[r2SCAN+rVV10] 180° domain wall on the (11-20) plane in wurtzite Zn0.917Mg0.083O, armchair polarity-inversion boundary, single sample of random alloy occupancy over 240 sites: mean bond length d_av of Zn away from the domain wall = 1.968 Å, mean bond length d_av of Mg away from the domain wall = 1.958 Å, mean bond distance around Zn atoms at the domain wall = 1.966 Å, mean bond distance around Mg atoms at the domain wall = 1.956 Å
[r2SCAN+rVV10] 180° domain wall on the (10-10) plane in wurtzite Zn0.917Mg0.083O, IDB* zigzag wall, one random alloy configuration, 216-site supercell: mean bond length d_av of Zn away from the domain wall = 1.968 Å, mean bond length d_av of Mg away from the domain wall = 1.958 Å, mean bond distance around Zn atoms at the domain wall = 1.966 Å, mean bond distance around Mg atoms at the domain wall = 1.958 Å